Simulation summary

monoclinic HfO2, aluminum–indium complex (AlHf–InHf)
functional: HSE06 hybrid DFT
remark: the host may rearrange around Al_Hf–In_Hf(0)
metastable acceptor ionization energy (0/−): 1.89 eV
metastable acceptor level (0/−) below Ec: 3.80 eV